Crystal & Symmetry & System & Functional & Voronoi spin population of the atom [electrons] \\
\hline
4H-SiC & No. 186 & titanium-carbon pair (Ti$_{\mathrm{Si}}$–C$_{\mathrm{i}}$), 4H polytype, charge -1, spin 1/2, on the quasi-cubic site of Si, about Cs symmetry, nucleus: Si with 4 C at 1.80 to 1.90 Å, 2.62 Å from the atom with the most spin, mean of 2 alike & DD-PBE0 on HSE06 geometries & 0.046 \\